First-principles data

compound  symmetry  theory  energy liberated by reaction with solid Al [eV per Al atom]  mass of Al taken up in step 1 relative to initial sample mass [%]
YGa2  I4_1/amd, No. 141  r²SCAN  0.00  0.0